compound; case; method; remark; lowest-energy removal cost among the sites examined, any ligands taken off the surface [eV]
OH-covered Si(111), one OH per surface Si, after OH→Cl exchange of 7.8 groups per nm²; removal of one surface atom as SiCl4(g), A = 1.15 nm² per surface cell; HSE06//r2SCAN+rVV10; "not checked against measurements; an upper bound"; 5.98
hydroxylated α-Al2O3(1-102), with 4.1 terminal OH and 4.1 bridging OH per nm², after adsorbing 4.9 HF per nm²; removal of one surface atom as H2O(g), 1.22 nm² cell; RPBE//r2SCAN+rVV10; "not checked against measurements; an upper bound; the starting surface has a lower form"; 0.22
initially bare HfN(100), after adsorbing 7.4 F per nm²; removal of one surface atom as HfF(g), 0.81 nm² cell; RPBE//r2SCAN+rVV10; "not checked against measurements; an upper bound; r2SCAN+rVV10's magnetism here may be an artefact"; 5.68
HCl-covered hexagonal La₂O₃(0001) (5.8 HCl per nm², starting from the bare surface); removal of one surface atom as H2O(g), A = 1.20 nm² per surface cell; r2SCAN+rVV10; "not checked against measurements; a rebuilt layer, which a real surface needn't reach; an upper bound"; 1.53
initially bare a-InGaZnO₄ with 6.0 HBr adsorbed per nm²; removal of one surface atom as GaBr3(g), A = 1.16 nm² per surface cell; RPBE//r2SCAN+rVV10; "not checked against measurements; a rebuilt layer, which a real surface needn't reach; an upper bound; one patch of a glass that a learned potential made"; 0.87
initially bare (101̄0) surface of GaN after replacing 4.1 N per nm² with 3 F each; removal of one surface atom as GaF3(g), A = 0.99 nm² per surface cell; RPBE//r2SCAN+rVV10; "not checked against measurements; an upper bound"; 1.52
clean ZrN(100) surface after uptake of 9.5 H atoms/nm²; removal of one surface atom as Zr(g), A = 0.84 nm² per surface cell; RPBE//r2SCAN+rVV10; "not checked against measurements; an upper bound"; 9.51
bare SrO-terminated tetragonal SrTiO₃(001) after adsorption of 14.9 HCl per nm²; removal of one surface atom as TiCl4(g), A = 1.21 nm² per surface cell; rev-vdW-DF2//r2SCAN+rVV10; "not checked against measurements; a lower structure may exist; a rebuilt layer, which a real surface needn't reach; an upper bound"; 5.82
initially clean Cu(100) after adsorption of 3.9 F atoms per nm²; removal of one surface atom as CuF2(g), A = 1.01 nm² per surface cell; RPBE//r2SCAN+rVV10; "not checked against measurements; an upper bound"; 2.60
asymmetric-dimer Si₀.₅Ge₀.₅(100)-p(2×2) dosed from the pristine state to 4.9 adsorbed H per nm²; removal of one surface atom as GeH4(g), A = 1.23 nm² per surface cell; HSE06//r2SCAN+rVV10; "not checked against measurements; an upper bound; one random arrangement of the alloy"; 5.12
surface formed by adsorbing HBr on bare GaAs(110) at an areal density of 6.7 nm⁻²; removal of one surface atom as GaBr3(g), A = 1.35 nm² per surface cell; r2SCAN+rVV10; "not checked against measurements; a rebuilt layer, which a real surface needn't reach; an upper bound"; 2.77
mixed H/Br-terminated Ge(100)-(2×1), made from the one-H-per-dimer-atom surface by replacing 6.3 H per nm² with Br; removal of one surface atom as GeBr4(g), A = 1.28 nm² per surface cell; rev-vdW-DF2//r2SCAN+rVV10; "not checked against measurements; an upper bound"; 3.87
initially bare In0.5Ga0.5As(110), after adsorbing 2.7 Cl per nm²; removal of one surface atom as AsCl3(g), 1.46 nm² cell; r2SCAN+rVV10; "not checked against measurements; a rebuilt layer, which a real surface needn't reach; an upper bound; the alloy is an ordered stand-in"; 4.36
diamond(100)-(2×1), with one H on each dimer atom, after replacing 15.8 H per nm² by F; removal of one surface atom as CF(g), A = 1.01 nm² per surface cell; rev-vdW-DF2//r2SCAN+rVV10; "not checked against measurements; an upper bound"; 8.46
initially clean Ru(101̄0) after adsorption of 2.2 F atoms per nm²; removal of one surface atom as Ru(g), A = 0.92 nm² per surface cell; rev-vdW-DF2//r2SCAN+rVV10; "not checked against measurements; an upper bound; its electronic state is in doubt; not fully relaxed; r2SCAN+rVV10's magnetism here may be an artefact"; 8.20
(001) face of fluorinated anatase TiO₂ (terminal F: 4.7 per nm²) after 4.7 O per nm² were each replaced by 2 F atoms; removal of one surface atom as TiF4(g), A = 1.28 nm² per surface cell; RPBE//r2SCAN+rVV10; "not checked against measurements; a rebuilt layer, which a real surface needn't reach; an upper bound"; 0.94
surface formed by adsorbing HBr on bare MgO(100) at an areal density of 11.4 nm⁻²; removal of one surface atom as MgBr2(g), A = 1.41 nm² per surface cell; rev-vdW-DF2//r2SCAN+rVV10; "not checked against measurements; a rebuilt layer, which a real surface needn't reach; an upper bound"; 2.03
4H-SiC(000-1), with one H on each top C atom, after adsorbing 6.1 HF per nm²; removal of one surface atom as SiF4(g), 0.98 nm² cell; RPBE//r2SCAN+rVV10; "not checked against measurements; a rebuilt layer, which a real surface needn't reach; an upper bound; on the hexagonally stacked one of this polytype's two terraces"; 2.00
surface formed by adsorbing HCl on bare Cu₂O(111) at an areal density of 0.8 nm⁻²; removal of one surface atom as CuCl(g), A = 1.24 nm² per surface cell; r2SCAN+rVV10; "not checked against measurements; a rebuilt layer, which a real surface needn't reach; an upper bound; its electronic state is in doubt"; 3.73
initially clean Ag(100) after adsorption of 3.0 O atoms per nm²; removal of one surface atom as AgO(g), A = 1.33 nm² per surface cell; RPBE//r2SCAN+rVV10; "not checked against measurements; an upper bound"; 3.39
initially clean Co(0001) after adsorption of 4.8 Cl atoms per nm²; removal of one surface atom as Co(g), A = 0.63 nm² per surface cell; RPBE//r2SCAN+rVV10; "not checked against measurements; an upper bound"; 5.17
β-Si3N4(0001) with 6.0 NH2 and 6.0 NH per nm², after adsorbing 5.3 HF per nm²; removal of one surface atom as SiF4(g), 1.50 nm² cell; RPBE//r2SCAN+rVV10; "not checked against measurements; an upper bound"; 4.97
initially clean Rh(100) after adsorption of 3.5 Br atoms per nm²; removal of one surface atom as RhBr3(g), A = 1.15 nm² per surface cell; r2SCAN+rVV10; "not checked against measurements; an upper bound; its electronic state is in doubt"; 9.26
initially bare m-WO₃(001) at an oxygen replacement density of 1.8 nm⁻², with 2 F taking the place of each O; removal of one surface atom as WO2F2(g), A = 1.08 nm² per surface cell; rev-vdW-DF2//r2SCAN+rVV10; "not checked against measurements; an upper bound"; 3.24